Calculated properties

Task: estimate the DFT (LDA) result for wurtzite cadmium(II) selenide (No. 186) (-1% biaxial strain in the (10-10) plane).
Answer: lowest Γ-point phonon frequency excluding acoustic modes (imaginary reported as negative) 31.13 cm^-1

Q: What does DFT (LDA) give for Cs2BaCaZnSe4 (Cm)?
A: The theoretical band gap is 1.41 eV.

Task: estimate the BEEF-vdW result for Zr2SnPtSe4Te4 (No. 8).
Answer: E_form -0.65 eV atom⁻¹

Task: estimate the hybrid DFT (HSE06) result for MgLaScCd (F-43m) (+1% uniaxial strain along [100]) (remark: without LO-TO splitting).
Answer: highest optical phonon frequency at Γ 213 cm^-1